DFT results

Within rMS-RPBEl, the (100) surface of LaOsGe3 (space group I4mm) (8.8 Å film) is found to have a work function of 4.07 eV. Within r2SCAN+D3(BJ), a neutral missing N atom (next to 4 Hf and 2 Sc) in ScHf$_3$N$_4$ (space group Pm$\bar{3}$m, No. 221) (32-atom cell) is found to have a density of states within about 0.4 eV of the Fermi level of 0.299 states/eV per atom. Within r2SCAN meta-GGA, a substitutional Pt atom in gray antimony (Sb) (1 in 32) is found to have a substitution energy of 0.10 eV. Within HSE06 hybrid DFT, a (112̄0) slab of trigonal Al₆CoCu₂Rh (space group P3m1) (thickness t = 4.1 Å) is found to have a work function of 4.52 eV. Within PET-MAD-S 1.6 (machine-learned potential), neutral Ag on the Na site (site 2 of 2) in Na$_2$AgPbCl$_6$ (space group R3, No. 146) (30-atom cell, from the pure elements) is found to have a defect formation energy of 2.89 eV. Ba3Pd4Zn4 (space group I-43m) was studied in DFT (PBEsol), where its energy of formation equals -0.47 eV per atom. Within DFT (PBEsol), a (010) slab of Ti$_3$Ir$_2$NiInAl$_2$ (space group Amm2, No. 38) (12.5 Å film) is found to have a density of states within about 0.2 eV of the Fermi level of 0.815 states/eV per atom. LiNd$_2$O$_3$H (space group Immm, No. 71) was studied in PBEsol+SOC, where its net moment equals 0.84 μB per atom.